DFT results

We ran r²SCAN on r²SCAN+rVV10 geometries on a C atom (bonded to 3 H and Al; C-Al 1.95 Å) of intact adsorbed AlMe2(OiPr) on dehydrated amorphous SiO₂ with strained, exposed Si sites and 1.4 free OH/nm² (at a coverage of 0.69/nm²) (remark: one small patch, and a learned potential made the glass; the surface is metastable, as it has a lower form; at best metastable, as a reacted form is lower) and found that its net Bader charge of the carbon atom in the ground state is -0.61 e, its Bader atomic charge q(C) in the core-hole final state, hole charge counted is -1.34 e and its number of electrons gained by the adsorbate on core-hole formation from Bader analysis, which overestimates the charge transfer is 0.07.